Computed values

Within r2SCAN on r2SCAN+rVV10 geometries, a C atom (in C9H24HfN3; bonded to 2 H, N and C; one of 3 alike) of the adsorbed product of the step O-H* + Hf(NEtMe)4 → O-Hf(NEtMe)3* + HNEtMe on amorphous SiO2 with 4.1 OH per nm² (coverage 0.69 per nm²) (remark: one small patch, and a learned potential made the glass; the surface is metastable, as it has a lower form; the product may have lower forms) is found to have a ground-state q$_{Bader}$(C) of 0.41 e, a QTAIM charge of C in the presence of the core hole, including the hole's charge of -0.74 e, an adsorbate Bader electron gain in the core-hole state (overstates charge transfer) of 0.07 and a range (max − min) of C 1s shifts over like atoms in the initial-state approximation of 0.25 eV.

Within optB88-vdW//rev-vdW-DF2, IrF$_3$ adsorbed on IrAl(110) exposing both Al and Ir atoms (remark: the same calculation in rev-vdW-DF2 missed its lab check on binding energies) is found to have a free energy of adsorption with harmonic vibrational contributions at 200 °C and 10 Pa of -3.94 eV, a free energy of adsorption with harmonic vibrational contributions at 300 °C and 10 Pa of -3.64 eV and a free energy of adsorption with harmonic vibrational contributions at 400 °C and 10 Pa of -3.34 eV.

Within DFT-r2SCAN, a Zn atom (bonded to 4 O; 3.97 Å from the defect) at interstitial H (charge +1; as a hydroxyl; nearest metals Zn at 2.4 Å, Zn at 2.6 Å, In at 2.6 Å, In at 2.8 Å and In at 3.0 Å) in amorphous In-Zn oxide (In:Zn = 1:1) (remark: such values missed their lab check; a learned potential made the glass) is found to have a zinc-67 quadrupolar coupling C_Q of 16.7 MHz and an electric-field-gradient (EFG) asymmetry η of 0.75.

Within ωB97M-V/SMD//B3LYP-D4 with 12 explicit outer waters plus a DLPNO-CCSD(T) correction found without them, the aqueous equilibrium [Hf(OH)4(H2O)2] + C6H6O2 ⇌ [Hf(C6H4O2)(OH)2(H2O)2] + 2 H2O (ligand, in any protonation state: catecholate) (remark: not checked against measurements, and ωB97M-V/SMD's mean absolute error on binding constants is 1.8 log units) is found to have a log_10 K (25 °C) of 7.1.

A Cl atom (bonded to Si; accepting an H bond from N; one of 2 alike) of intact adsorbed SiCl4 on Si$_3$N$_4$ (amorphous, 4.3 NH$_2$ + 4.3 NH per nm²) (adsorbate coverage of 0.86 per nm²) was studied in HSE06 ΔSCF on r2SCAN+rVV10 geometries (remark: not checked against measurements; one small patch, and a learned potential made the glass; the surface is metastable, as it has a lower form; a bond of the surface opens), where its Cl 2p3/2 XPS chemical shift referenced to the Cl atom bonded to Si in the free SiCl$_4$ molecule equals -3.45 eV.

Within LC-ωPBE-D3(BJ)/SMD//B3LYP-D4, the aqueous oxidation of the Si-Si bond of SiH3-SiH3 (a cluster model of silicon) by H2O2 (multistep oxidation in 1 M etchant with 3 extra explicit solvent waters) (remark: this method missed its lab check) is found to have an overall free-energy barrier ΔG‡ (25 °C, largest climb from the reactants or any earlier minimum) of 157.5 kJ mol⁻¹ and a log10 of the pseudo-first-order Eyring rate constant per bond in s⁻¹ at 25 °C and 1 mol/L etchant of -14.8.

(3-dimethylaminopropyl)dimethylindium adsorbed on bare amorphous InGaZnO4 (coverage 0.86 per nm², reacted: split into InC6H15N (on O) and CH3 (on In), 1 In-C bond opened) was studied in rev-vdW-DF2//r2SCAN+rVV10 (remark: not checked against measurements; one small patch, and a learned potential made the glass; other products may be lower), where its energy of reactive adsorption from the gas phase, negative for exothermic adsorption equals -2.41 eV.

polar orthorhombic (Pca21) ZrO$_2$ with La on 6.25% of the cation sites and Ta on 6.25% of the cation sites ((001) thin film under +2% epitaxial strain, equal biaxial, one Zr$_{28}$La$_2$Ta$_2$O$_{64}$ SQS supercell, single-domain, Cartesian 1 along the longest lattice vector of the polar cell, 3 along +P with fluorite as the zero of polarization) was studied in DFT-PBEsol (remark: not checked against measurements), where its effective d$_{33}$ of a film clamped by its substrate, along the film normal equals -7.75 pm/V.

Within r2SCAN+rVV10, the antipolar Pbca phase of HfO$_2$ with Cd substituted on 9.38% of the cation sites and 4.69% of the O sites vacant for charge compensation (relaxed lattice parameters and positions (zero stress), one Hf$_{29}$Cd$_3$O$_{61}$ SQS, no configurational averaging) is found to have an effective coordination number of cadmium of 5.8, an average length of bonds to Cd of 2.290 Å, an effective coordination number of hafnium of 6.6, an average length of bonds to Hf of 2.126 Å, an effective coordination number of oxygen of 3.4 and an average length of bonds to O of 2.134 Å.

Cr-doped monoclinic HfO$_2$ (P21/c) with Cr on 6.25% of cation sites and charge-compensating vacancies on 1.56% of O sites (relaxed lattice parameters and positions (zero stress), one Hf$_{30}$Cr$_2$O$_{63}$ SQS, no configurational averaging) was studied in r2SCAN+rVV10, where its Born effective charge Z* of Cr (average) equals 3.37 e, its Born effective charge Z* of Hf (average) equals 5.12 e and its Born effective charge Z* of O (average) equals -2.55 e.

Within harmonic transition-state theory on optB88-vdW//rev-vdW-DF2, the surface reaction Ti(NH$_2$)F$_2$(ads) → Ti(HF)(NH)F(ads) on TiN(100) with N/Ti termination (remark: the same calculation in rev-vdW-DF2 missed its lab check on barriers; only an estimate, as no saddle converged) is found to have a log10 k$_{fwd}$ (s⁻¹) at 200 °C of -9.8, a log10 k$_{fwd}$ (s⁻¹) at 300 °C of -5.6, a log10 k$_{fwd}$ (s⁻¹) at 400 °C of -2.6 and a log₁₀ of the backward rate constant k$_b$ (s⁻¹) at 300 °C of 12.6.

Within B2GP-PLYP-D3(BJ)//ωB97X-D3(BJ), the electron-induced cleavage of a free HfF$_4$(CO) molecule into neutral HfF$_4$, the CO⁺ fragment ion and 2 outgoing electrons (remark: not checked against measurements) is found to have a thermochemical onset at 0 K of 14.37 eV.

Within DFT-PBEsol, Re at the [1$\bar{1}$0] Σ11 (332) symmetric tilt grain boundary in bcc Mo (1 solute atom per 0.93 nm²) (remark: only its sign in r2SCAN was checked against measurements) is found to have a Rice-Wang strengthening energy per solute atom (positive = strengthening, negative = embrittling), solute left at its as-cleaved site of 0.69 eV.

Within harmonic transition-state theory on rev-vdW-DF2, the dissociation of Al(CH$_3$CH(CH$_2$)CH$_3$)3Cl* into Al(CH$_3$CH(CH$_2$)CH$_3$)2Cl* and CH$_3$CH(CH$_2$)CH$_3$* on Al-terminated RuAl(100) (remark: this method missed its lab check on barriers; only an estimate, as no saddle converged) is found to have a log10 k$_{fwd}$ (s⁻¹) at 200 °C of 5.0, a log10 k$_{fwd}$ (s⁻¹) at 300 °C of 6.5, a log10 k$_{fwd}$ (s⁻¹) at 400 °C of 7.6 and a lg(k$_{rev}$/s⁻¹) at 300 °C, site-normalised, unit coverages of 1.9.

Within harmonic transition-state theory on r2SCAN+rVV10//rev-vdW-DF2, the reaction CH3N(CH3)CH2CN(CH3)CH3* → CH3N(CH2)CH2CN(CH3)CH3* + H* on Co(0001) (remark: the same calculation in rev-vdW-DF2 missed its lab check on barriers) is found to have a log10 k$_{fwd}$ (s⁻¹) at 200 °C of 5.0, a log10 k$_{fwd}$ (s⁻¹) at 300 °C of 6.3, a log10 k$_{fwd}$ (s⁻¹) at 400 °C of 7.3 and a lg(k$_{rev}$/s⁻¹) at 300 °C, site-normalised, unit coverages of 3.9.

Interstitial H next to interstitial H in HfZrO4 (space group Pc) (an ordered alloy, in its lowest form at each charge) was studied in DFT-HSE06 (remark: not checked against measurements), where its (0/-2) transition level above the valence band equals 3.99 eV, its pressure derivative of the (0/-2) level position above the valence-band maximum equals 2 meV/GPa and its shift per unit pressure of the (0/-2) trap depth measured from the conduction band edge, E$_C$ − E$_T$ equals 9 meV/GPa.

Within scalar-relativistic r2SCAN, an isolated pair of neutral Cd and Ir atoms (lowest electronic state found, the interaction energy over the bare nuclei's repulsion) (remark: not checked against measurements) is found to have a Coulomb screening function at an internuclear distance of 0.4 Å of 0.0615, a Coulomb screening function at an internuclear distance of 0.45 Å of 0.0479, a Coulomb screening function at an internuclear distance of 0.5 Å of 0.0380, a Coulomb screening function at an internuclear distance of 0.6 Å of 0.0250, a Coulomb screening function at an internuclear distance of 0.7 Å of 0.0167 and a Coulomb screening function at an internuclear distance of 0.8 Å of 0.0112.

Within r2SCAN + Landauer transport, the fcc Ir(111)/Ta-terminated NaCl-type TaN(111) (3 atomic layers)/fcc Ir(111) stack (stacking sequence from the bottom, 4:3:4 surface-cell match, coherency strain at most 0.7%, relative azimuthal rotation of close-packed rows between neighbours 30° then 30°, untwinned leads of identical orientation) (remark: this method missed its lab check on sharp joins of pure metals; an idealized interface) is found to have an area-normalized resistance of 0.921 fΩ m², an electron reflection coefficient R (mean) of 63.4 % and a G/A (Landauer) of 0.6883 ×10¹⁵ S/m².

Within DFT-r2SCAN, interstitial N in Ti5Si3 (space group P63/mcm) is found to have a point-defect relaxation volume from a 192-site supercell calculation of -2.5 Å^3 and a nearest defect atom–Ti distance of 2.15 Å.

The lithium interstitial ($\mathrm{Li_{i}}$) in zinc-blende GeSi (ordered model, q = +1, n$_{def}$ = 1×10²⁰ cm⁻³, T = 300 K, BTE-RTA without phonon-carrier scattering) was studied in HSE06 (partly with r2SCAN force constants) + T-matrix and Boltzmann transport (remark: the same calculation in r2SCAN missed its lab check on dopants that give free carriers; the real, disordered material conducts heat much less well), where its frequency at which the cumulative κ$_L$ reaches 50% of its total equals 1.9 THz and its phonon mean free path Λ corresponding to a normalized cumulative thermal conductivity of 50% equals 1000 nm.

Within r2SCAN-D4//ωB97X-D3(BJ), the gas-phase ion-pair formation e⁻ + Si(CF3)F → SiF⁺ + CF3⁻ + e⁻ (remark: not checked against measurements) is found to have a thermochemical onset at 0 K of 8.83 eV.

Within harmonic transition-state theory on rev-vdW-DF2, Al–F bond cleavage in adsorbed AlF on Ir(111), leaving Al* and F* (remark: this method missed its lab check on barriers) is found to have a log10 k$_{fwd}$ (s⁻¹) at 200 °C of -14.3, a log10 k$_{fwd}$ (s⁻¹) at 300 °C of -9.6, a log10 k$_{fwd}$ (s⁻¹) at 400 °C of -6.3, a lg(k$_{rev}$/s⁻¹) at 300 °C, site-normalised, unit coverages of 11.1 and a common logarithm of the reaction probability per molecule striking the surface from the gas at 300 °C of 0.0.

Within RPBE//rev-vdW-DF2, the reaction 3 Al3Ti(s) + AlH3(N(CH3)3)(g) → AlN(s) + 3 TiC(s) + 9 Al(s) + 6 H2(g) (remark: this method missed its lab check, putting depositions too far uphill) is found to have a ΔE$_{elec}$ of reaction of -1.25 eV, a Gibbs reaction energy at 200 °C, all gases at 1 bar each of -5.11 eV, a Gibbs reaction energy at 300 °C, all gases at 1 bar each of -5.69 eV and a Gibbs reaction energy at 400 °C, all gases at 1 bar each of -6.28 eV.

Within HSE06 on r2SCAN geometries, an In atom (neighbours O at 2.04, 2.21, 2.23, 2.30 and 2.35 Å; H at 1.93 Å; nearest metal Ga at 3.00 Å; 1.93 Å from the defect) at an O vacancy holding one H (charge 0; as H on metal; the missing O was bonded to 3 In and 1 Ga; nearest metals Ga at 1.8 Å, In at 2.4 Å, In at 2.5 Å, In at 2.6 Å and Ga at 3.4 Å) in amorphous InGaZnO_x (In/Ga/Zn molar ratio 2/1/2) (remark: a learned potential made the glass; it may ionize in a larger cell; this form is never the stable one in HSE06) is found to have a s-orbital spin population in the atom's PAW sphere of 0.003 electrons, a n$_p$↑ − n$_p$↓ within the atomic PAW sphere of 0.006 electrons and a d-projected spin population within the atomic PAW sphere of 0.002 electrons.

oxygen vacancy with incorporated nitrogen near the interface between amorphous Al$_2$O$_3$ and the amorphous InGaZnO$_4$ beneath it (depth in a-InGaZnO$_4$ = 0.7 Å, relative to interface 2) was studied in DFT-HSE06 (remark: one site in one model), where its M$_{tot}$ (spin) for charge state +2 equals 1 Bohr magnetons, its length of the shortest bond formed by the N atom, with O, charge state +2 equals 1.327 Å, its Q(N) from IAO analysis, charge state +2 equals -0.26 e and its Hirshfeld spin moment of the N atom carrying the most spin, charge state +2 equals 0.61 Bohr magnetons.

Within ωB97M-V//r2SCAN+rVV10, the etch step (*Si)GeHCl2 → *SiCl + GeHCl(g) (GeHCl leaving) on Si(111), with one H on each top Si atom (1.15 nm² cell) (remark: r2SCAN+rVV10 missed its lab check on barriers) is found to have an activation barrier of 1.40 eV, an E$_a$,reverse relative to an intermediate of 0.66 eV and an overall activation barrier including product desorption (maximum energy increase from any state to a subsequent one) of 1.40 eV.

Within DFT-r2SCAN, rhombohedral Al5 Mo1 (space group R$\bar{3}$c, rhombohedral) (remark: not checked against measurements) is found to have a ballistic conductance per unit area across the (0001) plane of 0.379 ×10¹⁵ S/m², a ballistic conductance per unit area across the (10$\bar{1}$0) plane of 0.347 ×10¹⁵ S/m², a ballistic conductance per unit area across the (11$\bar{2}$0) plane of 0.342 ×10¹⁵ S/m², a ballistic conductance per unit area across the (10$\bar{1}$1) plane of 0.348 ×10¹⁵ S/m² and an average Sharvin conductance per unit area over all plane orientations of 0.351 ×10¹⁵ S/m².

A free-standing [010] NW (diameter 0.58 nm) of orthorhombic IrSi (iridium monosilicide) (space group Pnma, orthorhombic) (6-atom Ir$_3$Si$_3$ repeat unit) was studied in DFT-r2SCAN (remark: magnetic here, unlike the bulk, perhaps spuriously; its moments gain little, and may vanish with more k-points), where its DOS at E$_F$ equals 0.263 states/(eV atom).

Within r2SCAN+rVV10, ZrCl$_4$ adsorbed on a-Si$_2$N$_2$O (1.7 NH$_2$ nm⁻², 3.4 OH nm⁻², 3.4 NH nm⁻²) (not dissociated, surface concentration 0.85E14 cm-2) (remark: one small patch, and a learned potential made the glass; the surface is metastable, as it has a lower form) is found to have a q$_{ads}$ (Bader, net) of -0.12 e and a vacuum-level change caused by the adsorbate of 1.15 eV.

Nb3B2 (space group P4/mbm) was studied in rev-vdW-DF2, where its minimum B-B distance equals 1.848 Å, its shortest B-Nb interatomic distance equals 2.453 Å and its minimum Nb-Nb distance equals 2.810 Å.

Within DFT-PBEsol, wurtzite AlN with Lu on 33.3% of the cation sites ((0001) film at -3% biaxial strain, one quasi-random Al32Lu16N48 cell) (remark: the same calculation in r2SCAN+rVV10 missed its lab check) is found to have a high-frequency relative permittivity ε$_∞$ perpendicular to c of 5.52 and an ion-clamped dielectric constant parallel to c of 5.66.

Within r2SCAN+rVV10, the reaction O-H* + HfI4 → O-HfI3* + HI at a full inhibitor layer of (dimethylamino)trimethylsilane (bound by SiMe3(NMe2) + H* → SiC3H9* + C2H7N; 2.5 per nm²), less one molecule per cell, on a-HfO$_2$ with a surface OH coverage of 6.7 per nm² (1.19 nm² periodic slab model) (remark: not checked against measurements; a higher saddle may lie on the way; a lower path may exist; one patch of a glass that a learned potential made; the top may be a constrained point on the way into the layer) is found to have an apparent activation energy relative to the separated reactants of -0.59 eV and a shift of the transition-state energy by the inhibitor, inhibited less uninhibited surface, each at its best site of 1.55 eV.